Computed values

RPBE + a Boltzmann size-effect model predicts that Pt2Mo-type Ni₂V (Immm, No. 71) (grain-boundary-free, perfectly rough surfaces (p = 0), orientationally averaged) (remark: not checked against measurements; its bulk resistivity comes from a calculation that missed its lab check) has an electrical resistivity at T = 295 K for a square cross-section interconnect line with 5 nm width of 47.2 uOhm cm, an electrical resistivity at T = 295 K for a square cross-section interconnect line with 10 nm width of 35.4 uOhm cm, an electrical resistivity at T = 295 K for a square cross-section interconnect line with 20 nm width of 29.6 uOhm cm and an electrical resistivity at T = 295 K for a square cross-section interconnect line with 50 nm width of 26.2 uOhm cm.
r2SCAN + a Boltzmann size-effect model predicts that half-Heusler MgAuSn (F-43m) ((110) top surface, current in that plane and perpendicular to [1-10], single crystal with fully diffuse surfaces) (remark: not checked against measurements; its bulk resistivity comes from a calculation that missed its lab check) has an electrical resistivity at T = 295 K for a square cross-section interconnect line with 5 nm width of 28.9 uOhm cm, an electrical resistivity at T = 295 K for a square cross-section interconnect line with 10 nm width of 18.5 uOhm cm and an electrical resistivity at T = 295 K for a square cross-section interconnect line with 20 nm width of 13.0 uOhm cm.
r2SCAN + a Boltzmann size-effect model gives Co₂Si₂Y (I4/mmm, No. 139) (monocrystalline with (001) top facet, current flow in the plane of that facet and normal to [100], zero surface specularity) (remark: not checked against measurements; its bulk resistivity comes from a calculation that missed its lab check) an electrical resistivity at T = 295 K for a square cross-section interconnect line with 5 nm width of 54.3 uOhm cm, an electrical resistivity at T = 295 K for a square cross-section interconnect line with 10 nm width of 35.9 uOhm cm and an electrical resistivity at T = 295 K for a square cross-section interconnect line with 20 nm width of 26.0 uOhm cm.
r2SCAN + a Boltzmann size-effect model predicts that Ni2ScAl (Fm-3m) ((001) top surface, current in that plane and perpendicular to [110], single crystal with fully diffuse surfaces) (remark: not checked against measurements; its bulk resistivity comes from a calculation that missed its lab check) has an electrical resistivity at T = 295 K for a square cross-section interconnect line with 5 nm width of 35.1 uOhm cm, an electrical resistivity at T = 295 K for a square cross-section interconnect line with 10 nm width of 23.7 uOhm cm and an electrical resistivity at T = 295 K for a square cross-section interconnect line with 20 nm width of 18.2 uOhm cm.
r2SCAN + a Boltzmann size-effect model gives β1-PdZn (monocrystalline with (100) top facet, current flow along [010], zero surface specularity) (remark: not checked against measurements; its bulk resistivity comes from a calculation that missed its lab check) an electrical resistivity at T = 295 K for a square cross-section interconnect line with 5 nm width of 46.9 uOhm cm, an electrical resistivity at T = 295 K for a square cross-section interconnect line with 10 nm width of 26.1 uOhm cm and an electrical resistivity at T = 295 K for a square cross-section interconnect line with 20 nm width of 15.4 uOhm cm.
r2SCAN + a Boltzmann size-effect model gives CrB-type VB (Cmcm) ((100) top surface, current along [001], single crystal with fully diffuse surfaces) (remark: not checked against measurements; its bulk resistivity comes from a calculation that missed its lab check) an electrical resistivity at T = 295 K for a square cross-section interconnect line with 5 nm width of 31.3 uOhm cm, an electrical resistivity at T = 295 K for a square cross-section interconnect line with 10 nm width of 20.2 uOhm cm and an electrical resistivity at T = 295 K for a square cross-section interconnect line with 20 nm width of 14.4 uOhm cm.
r2SCAN + a Boltzmann size-effect model gives LiPt₇ (Fm3̄m, No. 225) (monocrystalline with (110) top facet, current flow along [11̄0], zero surface specularity) (remark: not checked against measurements; its bulk resistivity comes from a calculation that missed its lab check) an electrical resistivity at T = 295 K for a square cross-section interconnect line with 5 nm width of 19.5 uOhm cm, an electrical resistivity at T = 295 K for a square cross-section interconnect line with 10 nm width of 15.6 uOhm cm and an electrical resistivity at T = 295 K for a square cross-section interconnect line with 20 nm width of 13.4 uOhm cm.
r2SCAN + a Boltzmann size-effect model predicts that L10 GaTi (monocrystalline with (111) top facet, current flow along [11̄0], zero surface specularity) (remark: not checked against measurements; its bulk resistivity comes from a calculation that missed its lab check) has an electrical resistivity at T = 295 K for a square cross-section interconnect line with 5 nm width of 32.1 uOhm cm, an electrical resistivity at T = 295 K for a square cross-section interconnect line with 10 nm width of 21.6 uOhm cm and an electrical resistivity at T = 295 K for a square cross-section interconnect line with 20 nm width of 16.5 uOhm cm.
r2SCAN with spin–orbit coupling + a Boltzmann size-effect model gives rock-salt CNb (Fm3̄m, No. 225) (grain-boundary-free, perfectly rough surfaces (p = 0), orientationally averaged) (remark: not checked against measurements; its bulk resistivity comes from a calculation that missed its lab check) an electrical resistivity at T = 295 K for a square cross-section interconnect line with 5 nm width of 38.4 uOhm cm, an electrical resistivity at T = 295 K for a square cross-section interconnect line with 10 nm width of 31.1 uOhm cm, an electrical resistivity at T = 295 K for a square cross-section interconnect line with 20 nm width of 27.7 uOhm cm and an electrical resistivity at T = 295 K for a square cross-section interconnect line with 50 nm width of 25.8 uOhm cm.
r2SCAN + a Boltzmann size-effect model predicts that rock-salt CTi (Fm3̄m, No. 225) (monocrystalline with (111) top facet, current flow along [101̄], zero surface specularity) (remark: not checked against measurements; its bulk resistivity comes from a calculation that missed its lab check) has an electrical resistivity at T = 295 K for a square cross-section interconnect line with 5 nm width of 59.8 uOhm cm, an electrical resistivity at T = 295 K for a square cross-section interconnect line with 10 nm width of 36.1 uOhm cm and an electrical resistivity at T = 295 K for a square cross-section interconnect line with 20 nm width of 23.7 uOhm cm.
r2SCAN + a Boltzmann size-effect model gives Ag₂InMg (Fm3̄m, No. 225) (monocrystalline with (111) top facet, current flow in the plane of that facet and normal to [101̄], zero surface specularity) (remark: not checked against measurements; its bulk resistivity comes from a calculation that missed its lab check; the lattice has imaginary phonons at 295 K in one or more functionals) an electrical resistivity at T = 295 K for a square cross-section interconnect line with 5 nm width of 28.8 uOhm cm, an electrical resistivity at T = 295 K for a square cross-section interconnect line with 10 nm width of 17.5 uOhm cm and an electrical resistivity at T = 295 K for a square cross-section interconnect line with 20 nm width of 11.7 uOhm cm.
r2SCAN + a Boltzmann size-effect model gives Pd₅Sr (P6/mmm, No. 191) (monocrystalline with (101̄0) top facet, current flow along [0001], zero surface specularity) (remark: not checked against measurements; its bulk resistivity comes from a calculation that missed its lab check) an electrical resistivity at T = 295 K for a square cross-section interconnect line with 5 nm width of 26.3 uOhm cm, an electrical resistivity at T = 295 K for a square cross-section interconnect line with 10 nm width of 21.9 uOhm cm and an electrical resistivity at T = 295 K for a square cross-section interconnect line with 20 nm width of 19.5 uOhm cm.